Computed values

- In5NP2Sb2(11-20) surface [R3m], film thickness 6.3 Å: rev-vdW-DF2 (remark: doubtful: the cells may differ in a second way, such as a distortion that only some of them made, so their differences needn't come from the stated change) electron affinity 4.5 eV
- calcium difluoride (CaF2) [Fm-3m], (311) surface plane, film thickness 9.8 Å: PBEsol electron affinity 1.5 eV
- MgPb6S7(100) surface [C2/m], film thickness 12.9 Å: r2SCAN electron affinity 3.1 eV
- AlSiO3 [P-31m], (10-10) surface, 8.2 Å film: HISS electron affinity 1.5 eV
- HgZn3S3Te(11-20) surface [P3m1], film thickness 4.0 Å: LDA electron affinity 3.7 eV
- Ca2MgS3 [Immm], (001) surface, 11.6 Å film: WC electron affinity 1.5 eV
- Mg2AgInSe4 [Cm], (010) surface, 6.4 Å film: PBEsol electron affinity 4.3 eV
- MgCd4O5(100) surface [I-4], film thickness 15.7 Å: HSE06 electron affinity 5.5 eV
- KBiTe2 [R-3m], (11-20) surface, 4.5 Å film: HSE12 electron affinity 2.5 eV
- cobalt thiophosphate (CoPS3) [C2/m], sheet, 2 monolayers: LDA electron affinity 5.1 eV
- K2SCl6(001) surface [C2/m], film thickness 11.1 Å: LDA electron affinity 4.5 eV
- SrScAgSeTe2 [Cmcm], (010) surface, 14.1 Å film: HSE06 electron affinity 2.1 eV